Computed values

Compound & Functional & Distance to the nearest W atom (at the easiest hop's saddle) [Å] & Height above the clean surface's outermost atom (at the easiest hop's saddle) [Å] & Bader charge (at the easiest hop's saddle) [e] & Magnitude of its Hirshfeld spin moment (at the easiest hop's saddle) [μB] \\
\hline
a single W adatom on W(110) & r2SCAN+rVV10 & 2.39 & 1.88 & -0.16 & 0.00 \\